DFT results

a-Al₂O₃ (7.2 OH/nm²), reaction [C6H4N3]* + MoO2Cl2 → Cl* + [C6H4N3]MoO2Cl at a full inhibitor layer of benzotriazole (bound by benzotriazole + OH* → C6H4N3* + H2O; 3.6 per nm²), less one molecule per cell,, surface cell area 1.11 nm², p = 10 Pa; transition-state theory on optB88-vdW//r2SCAN+rVV10 (remark: not checked against measurements; from a constrained structure, not a true saddle; one patch of a glass that a learned potential made; the slab has a lower form; with estimated vibrations); lg(k/s⁻¹) for the reaction starting from the adsorbed state, 400 °C -0.6
amorphous Si3N4 with 4.3 NH2 and 4.3 NH per nm², reaction Mo(CO)6 → Mo(CO)5* + CO at a full inhibitor layer of CF3COOH (bound by CF3COOH + NH2* → C2O2F3* + NH3; 3.4 per nm²), less one molecule per cell,, 1.16 nm² cell, gas at 10 Pa; transition-state theory on HSE06-D3(BJ)//r2SCAN+rVV10 (remark: not checked against measurements; its edge-sharing tetrahedra may be unusually reactive; one patch of a glass that a learned potential made; the slab has a lower form; with estimated vibrations); lg(k/s⁻¹) for the reaction starting from the adsorbed state, 250 °C -2.6
bare Cu(111) slab, reaction HfCp(NMe2)3 → Hf(C5H5)(NMe2)2* + NMe2* (HfCp(NMe2)3 = (cyclopentadienyl)tris(dimethylamido)hafnium) at a full inhibitor layer of CF3COOH (bound by CF3COOH → C2O2F3* + ½ H2; 6.1 per nm²), surface cell area 1.48 nm², p = 10 Pa; transition-state theory on optB88-vdW//r2SCAN+rVV10 (remark: not checked against measurements; a lower path may exist; from a constrained structure, not a true saddle; the adsorbed precursor is ionized, so this holds only at about one per cell; the inhibitors move aside, over an unknown barrier; with estimated vibrations); lg(k/s⁻¹) for the reaction starting from the adsorbed state, 250 °C -48.7
amorphous Ta2O5 with 4.7 OH per nm², reaction [C5H7O2]* + Ru(tmm)(CO)3 → [C5H7O2]Ru(tmm)(CO)2* + CO (Ru(tmm)(CO)3 = tricarbonyl(trimethylenemethane)ruthenium) at a full inhibitor layer of acetylacetone (enol) (bound by Hacac + OH* → C5H7O2* + H2O; 3.1 per nm²), less one molecule per cell,, 1.27 nm² cell, gas at 10 Pa; transition-state theory on ωB97M-V//r2SCAN+rVV10 (remark: not checked against measurements; one patch of a glass that a learned potential made; the slab has a lower form; with estimated vibrations); lg(k/s⁻¹) for the reaction starting from the adsorbed state, 250 °C -1.6
AlN(0001) with 75% of the surface Al atoms bearing NH₂ and 25% bearing NH₃, reaction N-H* + Hf(MeCp)2Me(OMe) → N-Hf(MeCp)2Me* + MeOH (with that N pulled off the surface, so that the unit has no bond to the surface; Hf(MeCp)2Me(OMe) = methoxo(methyl)bis(methylcyclopentadienyl)hafnium), surface cell area 1.00 nm², p = 10 Pa; transition-state theory on optB88-vdW//r2SCAN+rVV10 (remark: r2SCAN+rVV10 missed its lab check on sticking probabilities; a higher saddle may lie on the way; the polar slab has an unscreened field; with estimated vibrations); lg(k/s⁻¹) for the reaction starting from the adsorbed state, 250 °C -9.2
TiN(100) (clean surface), reaction RuO4 → RuO3* + O* at a full inhibitor layer of HCOOH (bound by HCOOH → CHO2* + ½ H2; 5.6 per nm²), surface cell area 1.78 nm², p = 10 Pa; transition-state theory on optB88-vdW//r2SCAN+rVV10 (remark: not checked against measurements; its electronic state is in doubt; the adsorbed precursor is ionized, so this holds only at about one per cell; with estimated vibrations); lg(k/s⁻¹) for the reaction starting from the adsorbed state, 250 °C 3.6
H-passivated Si(100)-2×1 with each dimer atom bonded to one H, reaction Si-H* + Ge2H6 → Si-GeH2(GeH3)* + H2, surface cell area 1.18 nm², p = 10 Pa; transition-state theory on HSE06-D3(BJ)//r2SCAN+rVV10 (remark: r2SCAN+rVV10 missed its lab check on sticking probabilities; with estimated vibrations); lg(k/s⁻¹) for the reaction starting from the adsorbed state, 250 °C -9.5
a-SiO₂ (4.1 OH/nm²), reaction [CH3O3S]* + MoO2Cl2 → Cl* + [CH3O3S]MoO2Cl at a full inhibitor layer of methanesulfonic acid (bound by MeSO3H + OH* → CH3SO3* + H2O; 3.4 per nm²), less one molecule per cell,, surface cell area 1.45 nm², p = 10 Pa; transition-state theory on HSE06-D3(BJ)//r2SCAN+rVV10 (remark: not checked against measurements; one patch of a glass that a learned potential made; the slab has a lower form; with estimated vibrations); lg(k/s⁻¹) for the reaction starting from the adsorbed state, 400 °C -0.3
bare W(110) slab, reaction Hf(NMe2)4 → Hf(NMe2)3* + NMe2* (Hf(NMe2)4 = tetrakis(dimethylamido)hafnium) at a full inhibitor layer of butanethiol (bound by BuSH → C4H9* + S* + ½ H2; 2.7 per nm²), less one molecule per cell,, surface cell area 1.48 nm², p = 10 Pa; transition-state theory on rev-vdW-DF2//r2SCAN+rVV10 (remark: not checked against measurements; with estimated vibrations); lg(k/s⁻¹) for the reaction starting from the adsorbed state, 250 °C 6.2
bare Ru(0001) slab, reaction [C2H5S]* + HfCp(NMe2)3 → NMe2* + [C2H5S]Hf(C5H5)(NMe2)2 (HfCp(NMe2)3 = (cyclopentadienyl)tris(dimethylamido)hafnium) at a full inhibitor layer of diethyl sulfide (bound by Et2S → C2H5S* + C2H5*; 2.5 per nm²), surface cell area 1.57 nm², p = 10 Pa; transition-state theory on rev-vdW-DF2//r2SCAN+rVV10 (remark: not checked against measurements; with estimated vibrations); lg(k/s⁻¹) for the reaction starting from the adsorbed state, 250 °C -19.9
a-HfO₂ (6.7 OH/nm²), reaction O-H* + HfCpCl3 → O-HfCl3* + CpH (HfCpCl3 = trichloro(cyclopentadienyl)hafnium) at a full inhibitor layer of (dimethylamino)trimethylsilane (bound by SiMe3(NMe2) + H* → SiC3H9* + C2H7N; 2.5 per nm²), surface cell area 1.19 nm², p = 10 Pa; transition-state theory on ωB97M-V//r2SCAN+rVV10 (remark: not checked against measurements; one patch of a glass that a learned potential made; with estimated vibrations); lg(k/s⁻¹) for the reaction starting from the adsorbed state, 250 °C -3.1
amorphous Si2N2O with 1.7 NH2, 3.4 OH and 3.4 NH per nm², reaction SiCl4 → SiCl3* + Cl*, 1.18 nm² cell, gas at 10 Pa; transition-state theory on rev-vdW-DF2//r2SCAN+rVV10 (remark: this method missed its lab check on sticking probabilities; its edge-sharing tetrahedra may be unusually reactive; one patch of a glass that a learned potential made; the slab has a lower form; with estimated vibrations); lg(k/s⁻¹) for the reaction starting from the adsorbed state, 250 °C 5.8
amorphous InGaZnO4 with 6.9 OH per nm², reaction [C4H9S]* + Ru(EtCp)2 → EtCp* + [C4H9S]Ru(EtCp) (Ru(EtCp)2 = bis(ethylcyclopentadienyl)ruthenium) at a full inhibitor layer of butanethiol (bound by BuSH + OH* → C4H9S* + H2O; 5.2 per nm²), less one molecule per cell,, 1.16 nm² cell, gas at 10 Pa; transition-state theory on HSE06-D3(BJ)//r2SCAN+rVV10 (remark: not checked against measurements; a lower path may exist; from a constrained structure, not a true saddle; one patch of a glass that a learned potential made; the slab has a lower form; with estimated vibrations); lg(k/s⁻¹) for the reaction starting from the adsorbed state, 250 °C -36.0
amorphous-like RuO₂ layer on Ru(0001) with 3.8 surface OH per nm² (modelling Ru's native oxide), reaction TiCl4 → TiCl3* + Cl*, surface cell area 1.57 nm², p = 10 Pa; transition-state theory on rev-vdW-DF2//r2SCAN+rVV10 (remark: this method missed its lab check on sticking probabilities; a lower path may exist; a structure isn't fully relaxed; its electronic state is in doubt; one patch of a glass that a learned potential made; the reference surface relaxed to a lower form); lg(k/s⁻¹) for the reaction starting from the adsorbed state, 250 °C 4.4
bare Mo(110) slab, reaction [C4H9S]* + Mo(NMe2)4 → NMe2* + [C4H9S]Mo(NMe2)3 (Mo(NMe2)4 = tetrakis(dimethylamido)molybdenum) at a full inhibitor layer of butanethiol (bound by BuSH → C4H9S* + ½ H2; 5.9 per nm²), surface cell area 1.54 nm², p = 10 Pa; transition-state theory on optB88-vdW//r2SCAN+rVV10 (remark: not checked against measurements; an inhibitor lifts off the surface, over an unknown barrier; from a constrained structure, not a true saddle; with estimated vibrations); lg(k/s⁻¹) for the reaction starting from the adsorbed state, 250 °C -58.1
native oxide of Co metal (wurtzite CoO(0001) model, 5.7 bridging OH groups per nm²), reaction O-H* + Ru(EtCp)2 → O-Ru(EtCp)* + EtCpH (Ru(EtCp)2 = bis(ethylcyclopentadienyl)ruthenium) at a full inhibitor layer of acetylacetone (enol) (bound by Hacac + OH* → C5H7O2* + H2O; 2.8 per nm²), surface cell area 1.40 nm², p = 10 Pa; transition-state theory on HSE06-D3(BJ)//r2SCAN+rVV10 (remark: not checked against measurements; a higher saddle may lie on the way; an unconfirmed saddle; other bonds change too; with estimated vibrations); lg(k/s⁻¹) for the reaction starting from the adsorbed state, 250 °C -30.4
Cu2O(100) with 5.6 bridging OH per nm² (a model of copper's native oxide), reaction Ti(NMe2)4 → Ti(NMe2)3* + NMe2* (with further changes of bonds; Ti(NMe2)4 = tetrakis(dimethylamido)titanium), 1.43 nm² cell, gas at 10 Pa; transition-state theory on optB88-vdW//r2SCAN+rVV10 (remark: r2SCAN+rVV10 missed its lab check on sticking probabilities; with estimated vibrations); lg(k/s⁻¹) for the reaction starting from the adsorbed state, 250 °C 3.1
hydroxylated m-ZrO₂(1̄11) surface (4.5 bridging OH/nm²), reaction [C5H13O2Si]* + HfCl4 → Cl* + [C5H13O2Si]HfCl3* at a full inhibitor layer of trimethoxy(propyl)silane (bound by Si(nPr)(OMe)3 + H* → SiC5H13O2* + CH4O; 2.3 per nm²), surface cell area 1.33 nm², p = 10 Pa; transition-state theory on rev-vdW-DF2//r2SCAN+rVV10 (remark: not checked against measurements; from a constrained structure, not a true saddle; the constraint may raise the top; with estimated vibrations); lg(k/s⁻¹) for the reaction starting from the adsorbed state, 250 °C -0.7